Computed values

tetragonal (P42/nmc) Hf0.5Zr0.5O2 with Al on 12.5% of the cation sites and Mo on 6.25% of the cation sites, stress-free, one quasi-random Hf13Zr13Al4Mo2O64 cell by HSE06 on r2SCAN+rVV10 geometries (remark: the same calculation in r2SCAN+rVV10 missed its lab check; the tetragonal cell is distorted, and is tetragonal only on average) → energy relative to the polar orthorhombic Pca2_1 phase -48.8 meV per formula unit
aqueous-phase ligand substitution [Hg(H2O)6]²⁺ + Br⁻ → [HgBr(H2O)4]⁺ + 2 H2O by ωB97M-V/SMD//B3LYP-D4 with no outer waters (remark: this method missed its lab check; the method's mean absolute error on like measurements is 9.3 log units) → log K for binding at 25 °C 18.2, ΔG°_rxn(25 °C) -103.9 kJ/mol
amorphous indium gallium zinc oxide with an atomic ratio of In:Ga:Zn = 3:1:1, O atom (neighbours In at 2.12 Å (which has 4 O), In at 2.13 Å (4 O), In at 2.28 Å (6 O), In at 2.40 Å (6 O); 2.31 Å from the defect) at an O vacancy (charge +2; the missing O was bonded to 2 In and 2 Zn; nearest metals Zn at 2.1 Å, In at 2.2 Å, In at 2.4 Å, Zn at 3.1 Å and In at 3.8 Å) by HSE06 ΔSCF on r2SCAN geometries (remark: not checked against measurements; a learned potential made the glass; without the cell's charged background, about 0.2 eV higher per unit of positive charge) → oxygen 1s core-level binding energy minus its mean value in the film without defects 0.90 eV
an extra Ge atom in phosphosilicate glass with one P to eight Si, mean over cells' lowest sites by HSE06 on r2SCAN geometries (remark: not checked against measurements; the glass is a bond-switching model) → transition level (+2/0) above Ev 3.26 eV
4H-SiC, defect pair of antisite C on the Si sublattice and F at the C position, h site of Si, k site of C, net magnetization 0 μB in the +3 charge state and 1 μB in the +2 charge state, +3 charge state in a metastable structure by HSE (remark: such values missed their lab check) → relaxation energy in charge state +3, from the equilibrium geometry of charge state +2 0.36 eV, Huang–Rhys factor S for relaxation in charge state +3 from the geometry of charge state +2 4.2, effective phonon energy at charge +3, +3/+2 configuration coordinate 78 meV, relaxation energy in charge state +2, from the equilibrium geometry of charge state +3 0.34 eV, Huang–Rhys factor S for relaxation in charge state +2 from the geometry of charge state +3 4.0, effective phonon energy at charge +2, +3/+2 configuration coordinate 75 meV
an extra Ag atom in porous organosilicate glass (SiCOH) with two methyl groups to three Si, charge 0, mean over cells' lowest sites by PBEsol on r2SCAN geometries (remark: not checked against measurements; the glass is a bond-switching model) → formation energy in the Ag-rich limit (bulk Ag reference) 2.89 eV, solution energy relative to a free Ag atom -0.20 eV
AgSbP2S6 monolayer, CuInP2S6 structure type, structural relaxation initialized in a polar state by DFT-LDA (remark: the same calculation in r2SCAN+rVV10 missed its lab check; another form is lower than the polar one) → z_cation − z_mid 0.459 Å
hexagonal La2O3, defect pair of Zr at the La position and an O vacancy defect, charge +2, spin 1/2, on the O site with 4 La at a mean 2.39 Å, about C3v symmetry, nucleus: Zr with 6 O at 2.14 to 2.18 Å, part of the defect, 4.04 Å from the atom with the most spin by PBEsol on HSE06 geometries (remark: not checked against measurements) → quadrupole interaction constant eQV_zz/h for zirconium-91 -34.0 MHz
co-substituted antipolar Pbca-Hf0.5Zr0.5O2 with Sc at a cation fraction of 6.25% and Cl at an anion fraction of 3.12%, relaxed lattice parameters and positions (zero stress), one Hf15Zr15Sc2O62Cl2 SQS, no configurational averaging by DFT-LDA (remark: not checked against measurements) → shortest cell edge in the pseudocubic setting 4.989 Å, second-longest pseudocubic lattice parameter 5.038 Å, longest edge of the pseudocubic cell 5.220 Å
fluorinated α-Al2O3(0001), with 15.3 F per nm², ligand transfer F* + GaCl3 → Cl* + GaFCl2, which hands Cl to a top Al atom (originally bonded to 3 O and 3 F), 1.37 nm² cell by RPBE//r2SCAN+rVV10 (remark: not checked against measurements; a surface atom is also pulled from its site) → E(adsorbed products) − E(separated reactants) 2.00 eV
RuO2 in P42/mnm, C interstitial, lowest-energy site, C coordinated by 4 O by r²SCAN (remark: run without spin, though r2SCAN would give the crystal moments) → minimum C-O distance 1.41 Å, distance between the C atom and the closest O site of the perfect lattice 1.80 Å
rutile SnO2 in P42/mnm, P on O's site, net spin 1 μB at charge +4 and 0 μB at charge +3 by HSE (remark: it has rearranged away from the named sites; one charge is never the lowest (negative U); the same atoms are lower as another defect; an unsure charge correction; from an extrapolated curve; such values missed their lab check) → relaxation energy in charge state +3, from the equilibrium geometry of charge state +4 0.39 eV, Huang–Rhys factor S for relaxation in charge state +3 from the geometry of charge state +4 8.2